Calculations on the (110) surface of Hf5CN4 (space group I4/mmm) (9.0 Å film) with r2SCAN+SOC yield a density of electronic states g(E) within roughly 0.2 eV on either side of the Fermi level of 0.242 states/eV per atom.
With rev-vdW-DF2, we obtain for nickel palladium fluoride (NiPdF₁₀) (space group P-1, #2) a density of 4.032 g/cm^3, a mean nearest-neighbor separation of 1.836 Å, a cell length a of 4.871 Å, a cell length b of 5.022 Å, a cell parameter along the c axis of 7.060 Å and a mean nearest-neighbour (NN) distance of palladium for a coordination number of 6 of 1.897 Å.
With PET-OMat-S (machine-learned potential), we obtain for ordered ZnSe₀.₁₂₅Te₀.₈₇₅ (space group Pmm2, #25) a formation enthalpy of -0.5 eV atom⁻¹.
Calculations on Si replacing Bi in bismuth chromium oxide (BiCrO₃) (space group Pnma, #62) (1 in 8) with DFT (r2SCAN) (remark: not the ground state) yield a total spin magnetic moment of the cell of 23 μ_B and a largest on-site spin moment of 2.528 μ_B.